Calculated properties

Within PBEsol, cubic ZrFeCo4 in F-43m, cubic is found to have an energy of formation of -0.18 eV/atom.